DFT results

Compound & Space group & Theory & Result \\
\hline
K2MnGeSe4 & I-42m & r²SCAN+rVV10 & Bader partial charge averaged over K sites 0.80 e; Bader partial charge averaged over Mn sites 1.12 e; Bader partial charge averaged over Ge sites 1.02 e; Bader partial charge averaged over Se sites -0.93 e \\
YTi2Ga2 & I4/mmm & r²SCAN & Bader partial charge averaged over Y sites 1.65 e; Bader partial charge averaged over Ti sites 0.82 e; Bader partial charge averaged over Ga sites -1.64 e \\
K2PdRh2O6 & C2/m & r²SCAN & Bader partial charge averaged over K sites 0.85 e; Bader partial charge averaged over Pd sites 1.38 e; Bader partial charge averaged over Rh sites 1.35 e; Bader partial charge averaged over O sites -0.96 e \\
ZnTiN2 & I-42d & r²SCAN & Bader partial charge averaged over Zn sites 1.11 e; Bader partial charge averaged over Ti sites 2.02 e; Bader partial charge averaged over N sites -1.57 e \\
VPt8Zn2 & C2/m & r²SCAN & Bader partial charge averaged over V sites 1.44 e; Bader partial charge averaged over Pt sites -0.36 e; Bader partial charge averaged over Zn sites 0.71 e \\
La2ScAu2 & P4/mbm & r²SCAN & Bader partial charge averaged over La sites 1.35 e; Bader partial charge averaged over Sc sites 0.84 e; Bader partial charge averaged over Au sites -1.77 e \\
NbVMn & Amm2 & r²SCAN & Bader partial charge averaged over Nb sites 0.56 e; Bader partial charge averaged over V sites 0.12 e; Bader partial charge averaged over Mn sites -0.68 e \\
Mn3Cr2Sn(PO4)6 & P1 & r²SCAN+U & Bader partial charge averaged over Mn sites 1.86 e; Bader partial charge averaged over Cr sites 2.00 e; Bader partial charge averaged over Sn sites 2.72 e; Bader partial charge averaged over P sites 3.89 e; Bader partial charge averaged over O sites -1.49 e \\
LiSrAuS2 & P2/c & r²SCAN & Bader partial charge averaged over Li sites 0.90 e; Bader partial charge averaged over Sr sites 1.55 e; Bader partial charge averaged over Au sites -0.14 e; Bader partial charge averaged over S sites -1.15 e \\
Ta4W3Pd & Pmmm & r²SCAN & Bader partial charge averaged over Ta sites 0.84 e; Bader partial charge averaged over W sites -0.72 e; Bader partial charge averaged over Pd sites -1.19 e \\
CoMnGaSe4 & P4122 & r²SCAN & Bader partial charge averaged over Co sites 0.66 e; Bader partial charge averaged over Mn sites 1.19 e; Bader partial charge averaged over Ga sites 1.02 e; Bader partial charge averaged over Se sites -0.72 e \\
Tl4InBr7 & C2/m & r²SCAN+rVV10 & Bader partial charge averaged over Tl sites 0.71 e; Bader partial charge averaged over In sites 1.51 e; Bader partial charge averaged over Br sites -0.62 e \\
pyrite-type RhSe2 & - & r²SCAN & Bader partial charge averaged over Rh sites 0.25 e; Bader partial charge averaged over Se sites -0.12 e \\
K3U2ZrO9 & P3m1 & r²SCAN+U & Bader partial charge averaged over K sites 0.85 e; Bader partial charge averaged over U sites 2.93 e; Bader partial charge averaged over Zr sites 2.68 e; Bader partial charge averaged over O sites -1.23 e \\
ScGeSi & Cmcm & r²SCAN & Bader partial charge averaged over Sc sites 1.50 e; Bader partial charge averaged over Ge sites -0.55 e; Bader partial charge averaged over Si sites -0.95 e \\
Y14Ge4O29F5 & P1 & r²SCAN & Bader partial charge averaged over Y sites 2.28 e; Bader partial charge averaged over Ge sites 2.44 e; Bader partial charge averaged over O sites -1.29 e; Bader partial charge averaged over F sites -0.83 e \\
K3BeZr6Cl15 & C2/c & r²SCAN+rVV10 & Bader partial charge averaged over K sites 0.89 e; Bader partial charge averaged over Be sites -1.31 e; Bader partial charge averaged over Zr sites 1.64 e; Bader partial charge averaged over Cl sites -0.75 e \\
Cs(O2)4 & C2/m & r²SCAN & Bader partial charge averaged over Cs sites 0.95 e; Bader partial charge averaged over O sites -0.12 e \\
V2Ni8As & C2/m & r²SCAN & Bader partial charge averaged over V sites 1.07 e; Bader partial charge averaged over Ni sites -0.24 e; Bader partial charge averaged over As sites -0.24 e \\
ordered Cu2Sn0.5Ge0.5 & Cmcm & r²SCAN & Bader partial charge averaged over Cu sites -0.03 e; Bader partial charge averaged over Sn sites 0.24 e; Bader partial charge averaged over Ge sites -0.11 e \\
Ti4AuAlN2 & P-6m2 & r²SCAN & Bader partial charge averaged over Ti sites 1.46 e; Bader partial charge averaged over Au sites -1.19 e; Bader partial charge averaged over Al sites -0.85 e; Bader partial charge averaged over N sites -1.90 e \\
FrGdPo2 & R-3m & r²SCAN+rVV10 & Bader partial charge averaged over Fr sites 0.73 e; Bader partial charge averaged over Gd sites 1.71 e; Bader partial charge averaged over Po sites -1.22 e \\
NaTaBr6 & R-3 & r²SCAN+rVV10 & Bader partial charge averaged over Na sites 0.88 e; Bader partial charge averaged over Ta sites 2.33 e; Bader partial charge averaged over Br sites -0.53 e \\
Ca4Mg4O(PO4)4F3 & C2 & r²SCAN & Bader partial charge averaged over Ca sites 1.66 e; Bader partial charge averaged over Mg sites 1.78 e; Bader partial charge averaged over P sites 3.87 e; Bader partial charge averaged over O sites -1.56 e; Bader partial charge averaged over F sites -0.89 e \\
Ca2TiVO6 & P21/c & r²SCAN+U & Bader partial charge averaged over Ca sites 1.61 e; Bader partial charge averaged over Ti sites 2.36 e; Bader partial charge averaged over V sites 2.23 e; Bader partial charge averaged over O sites -1.30 e \\
Sr3LaP3 & P213 & r²SCAN+rVV10 & Bader partial charge averaged over Sr sites 1.39 e; Bader partial charge averaged over La sites 1.61 e; Bader partial charge averaged over P sites -1.92 e \\
Cs6InP3 & P21/m & r²SCAN+rVV10 & Bader partial charge averaged over Cs sites 0.68 e; Bader partial charge averaged over In sites 0.54 e; Bader partial charge averaged over P sites -1.53 e \\
BaSrAuGeSi2 & Fmmm & r²SCAN & Bader partial charge averaged over Ba sites 1.23 e; Bader partial charge averaged over Sr sites 1.44 e; Bader partial charge averaged over Au sites -1.18 e; Bader partial charge averaged over Ge sites -0.74 e; Bader partial charge averaged over Si sites -0.37 e \\
Zr5In3 & Cmmm & r²SCAN & Bader partial charge averaged over Zr sites 0.63 e; Bader partial charge averaged over In sites -1.05 e \\
K3UNb2O9 & P-3m1 & r²SCAN+U & Bader partial charge averaged over K sites 0.84 e; Bader partial charge averaged over U sites 2.84 e; Bader partial charge averaged over Nb sites 2.89 e; Bader partial charge averaged over O sites -1.24 e \\
GdMg3 & Fm-3m & r²SCAN & Bader partial charge averaged over Gd sites 0.46 e; Bader partial charge averaged over Mg sites -0.15 e \\
Mg2AlSi2 & P-1 & r²SCAN & Bader partial charge averaged over Mg sites 1.56 e; Bader partial charge averaged over Al sites 1.49 e; Bader partial charge averaged over Si sites -2.30 e \\